DFT results

When the (01-1) surface of Ag4SnSe5 (P-1) is calculated with r2SCAN+rVV10, the IP is 5.5 eV. When a (01-12) slab of rhombohedral yttrium gold oxide YAuO2 (R-3m, no. 166) is calculated with r²SCAN, the IP is 5.3 eV. We ran DFT-LDA on a (010) slab of wurtzite-derived WZn3N4 and found that its IP is 5.8 eV. When a (001) slab of delta-WO3 is calculated with r²SCAN, the IP is 8.1 eV. When a (121) slab of monoclinic magnesium vanadium oxide Mg3VO4 (P2/c, no. 13) is calculated with r2SCAN+U, the IP is 2.5 eV. When a (010) slab of monoclinic sodium thulium tungsten oxide NaTmW2O8 (P2/c, no. 13) is calculated with r²SCAN (remark: 4f levels left out), the IP is 7.8 eV. We ran r²SCAN on the (0001) surface of Mg4Nb2O9 (P-3c1) and found that its IP is 5.7 eV. When a (310) slab of orthorhombic silver cadmium gallium telluride AgCdGaTe3 (C222_1, no. 20) is calculated with r2SCAN+rVV10, the IP is 5.3 eV. When a (100) slab of orthorhombic AlZn2O2N (Cmc2_1, no. 36) is calculated with r2SCAN+rVV10, the IP is 5.8 eV. We ran r²SCAN on a (1-11) slab of triclinic sodium tungsten oxide Na4WO5 (P-1, no. 2) and found that its IP is 4.7 eV. We ran r²SCAN on the (001) surface of Ba3Zr2O7 (I4/mmm) and found that its IP is 4.0 eV. When a (001) slab of orthorhombic KLaSiC4N8 (P2_12_12, no. 18) is calculated with r²SCAN, the IP is 6.4 eV.